According to MACE-MPA-0 (machine-learned potential), a neutral Mg(Ta) center (site 2 of 2) in MgO8Ta2Zr (P2) (24-atom supercell, elemental reference states) has a defect formation enthalpy ΔHf of 8.79 eV. According to hybrid DFT (HSE06), Sc2BiO (P4/nmm) (remark: doubtful: it includes the strain energy of another functional's geometry) has a ΔEf of -1.94 eV/atom. According to HISS+SOC, V5Au (P2/m) has an electronic density of states near the Fermi level (within about 0.4 eV) of 0.572 states/eV per atom. According to r2SCAN+D3(BJ), a neutral V(P) center (next to 1 B) in Al2B3Ga3P8 (P222) (32-atom supercell, elemental reference states) has a defect formation enthalpy ΔHf of 3.09 eV. According to r2SCAN+rVV10, the (001) facet of CoRh4V4 (I4/mmm) (thickness t = 7.3 Å) has a surface energy γ of 3.20 J m-2. According to hybrid DFT (HSE06), a Zn(In) center in InS2Sc (R-3m) (substituted fraction x = 1/7) (remark: doubtful: a missing or small moment may come from starting with too little spin, or none) has a computed largest Eg near the Fermi energy of 0.659 eV and a computed energy gap between occupied and unoccupied states of 0.000 eV. At the HSE06+D3(BJ) level, Mo2SSe2Te (Cm) shows a computed largest Eg near the Fermi energy of 0.950 eV and a computed energy gap between occupied and unoccupied states of 0.950 eV. According to DFT-PBEsol, a Pt(Ni) center in AsGeNiZr (P4/nmm) (substituted fraction x = 1/8) has a ΔE_sub of 0.48 eV. At the hybrid DFT (HSE06) level, a neutral V(P) center (next to 3 Ga and 1 In) in As2GaIn2P (Pm) (24-atom supercell, elemental reference states) (remark: doubtful: it includes the strain energy of another functional's geometry) shows a defect formation enthalpy ΔHf of 2.89 eV. According to SevenNet-l3i5 (machine-learned potential), a neutral Pt(Ge) center (8-fold site) in Ge3Pt6Si (C2/m) (30-atom supercell, elemental reference states) has a defect formation enthalpy ΔHf of 1.04 eV. According to r2SCAN+SOC, the (110) facet of Al2Rh3W (P4/mmm) (thickness t = 12.1 Å) has a computed VBM–CBM gap of 0.00 eV. According to r2SCAN-L, the (101) facet of La4O2Sn3Sr2 (I4/mmm) (thickness t = 4.8 Å) has an ionisation energy of 2.24 eV. At the DFT-PBEsol level, Al2CoCu3 (C2/m) shows a volume per atom of 12.4 Å³ per atom. At the hybrid DFT (HSE06) level, a neutral V(Cl) center in ClF3Sn2 (P213) (24-atom supercell, elemental reference states) shows a defect formation enthalpy ΔHf of 3.57 eV. At the hybrid DFT (HSE06) level, the (010) facet of AsI5Pb4 (C2/m) (thickness t = 8.9 Å) shows a computed VBM–CBM gap of 1.93 eV. According to DFT (r2SCAN), IrLaO4 (P21/c) has a unit-cell edge length a of 7.625 angstrom, a b-axis length of 5.578 angstrom, a unit cell dimension c of 7.589 angstrom and a β (conventional cell) of 101.5 °. According to DFT-PBEsol, the (001) facet of C54 Ge2Ti (Fddd) (thickness t = 8.7 Å) has a work function φ of 4.10 eV. At the hybrid DFT (HSE06) level, a Se(As) center (site 5 of 6) in As3Ga4P (Pm) (substituted fraction x = 1/12) (remark: doubtful: it includes the strain energy of another functional's geometry) shows a ΔE_sub of 0.81 eV. According to r2SCAN+rVV10, Ta2Ti3C5 (Immm) has an electronic density of states near the Fermi level (within about 0.2 eV) of 0.268 states/eV per atom. At the hybrid DFT (HSE06) level, the (11-20) facet of BaF6Pb (R-3) (thickness t = 7.4 Å) shows a surface energy γ of 0.13 J m-2. According to hybrid DFT (HSE06), the (100) facet of Ir5Ru (Cmmm) (thickness t = 7.6 Å) (remark: doubtful: it includes the strain energy of another functional's geometry) has a surface energy γ of 3.52 J m-2. According to DFT (r2SCAN), the (001) facet of AgMg4Y (Pmma) (thickness t = 22.9 Å) has a work function φ of 3.36 eV. At the vdW-DF-cx level, the (010) facet of CuSc3 (Pnma) (thickness t = 4.3 Å) shows a work function φ of 2.20 eV. According to DFT (r2SCAN), a Ca(Sr) center (16-fold site) in P2Pd5Sr2 (P4/mmm) (substituted fraction x = 1/8) has an electronic density of states near the Fermi level (within about 0.4 eV) of 0.340 states/eV per atom. According to DFT-PBEsol, an As(Se) center (site 2 of 2) in Ca2MgSe3 (Immm) (substituted fraction x = 1/15) has a ΔE_sub of 2.85 eV. At the PET-OMat-S (machine-learned potential) level, a neutral Mn(Co) center in CoFe4MnNi2 (P2/m) (32-atom supercell, elemental reference states) shows a defect formation enthalpy ΔHf of 0.23 eV. According to rev-vdW-DF2, an ultrathin sheet of Pt2S3Se (C2/m) (1-layer) has a computed direct gap Eg,dir of 1.636 eV. According to WC, the (010) facet of Ba2InPPb (P21/m) (thickness t = 9.5 Å) (remark: doubtful: it includes the strain energy of another functional's geometry) has a surface energy γ of 0.60 J m-2. According to DFT-PBEsol, Co2MoNi (I-4m2) has an electronic density of states near the Fermi level (within about 0.4 eV) of 1.119 states/eV per atom, a DOS spin polarization near EF of -27.00 % and a largest on-site spin moment of 0.716 Bohr magnetons. According to HISS, W2MoSe2Te4 (P-6m2) has a computed largest Eg near the Fermi energy of 0.232 eV and a computed energy gap between occupied and unoccupied states of 0.232 eV. At the HISS level, the (311) facet of L12 CuPd3 (thickness t = 11.5 Å) (remark: doubtful: it includes the strain energy of another functional's geometry) shows a surface energy γ of 1.54 J m-2. At the DFT (LDA) level, a neutral H(i) center in Al6CoCu2Ru (P3m1) (cell size N_atoms = 30) shows an electronic density of states near the Fermi level (within about 0.4 eV) of 0.333 states/eV per atom.